Calculated properties

PtSeO3 [P21/m] by r2SCAN+rVV10 shifted to the HSE06 gap -> refractive index in the long-wavelength limit 2.21, optical dielectric constant 4.87, refractive index at a wavelength of 589 nm 2.29, zero-frequency electronic birefringence Δn(0) 0.247, birefringence at a wavelength of 589 nm 0.286, Abbe number (νd) 19
NaCa2RhO4 [Cmmm] by r2SCAN shifted to the HSE06 gap -> refractive index in the long-wavelength limit 2.06, optical dielectric constant 4.26, refractive index at a wavelength of 589 nm 2.14, zero-frequency electronic birefringence Δn(0) 0.151, birefringence at a wavelength of 589 nm 0.184, direct absorption onset at α = 1 μm⁻¹ 3.25 eV
LiBaLaS3 [Pnma] by r2SCAN shifted to the HSE06 gap -> refractive index in the long-wavelength limit 2.31, optical dielectric constant 5.33, refractive index at a wavelength of 589 nm 2.43, zero-frequency electronic birefringence Δn(0) 0.021, birefringence at a wavelength of 589 nm 0.030, direct absorption onset at α = 1 μm⁻¹ 3.24 eV
KFe(SO5)(SO4) [P21/m] by r2SCAN+U shifted to the HSE06 gap -> refractive index in the long-wavelength limit 1.67, optical dielectric constant 2.80, refractive index at a wavelength of 589 nm 1.74, zero-frequency electronic birefringence Δn(0) 0.151, birefringence at a wavelength of 589 nm 0.257, Abbe number (νd) 6.3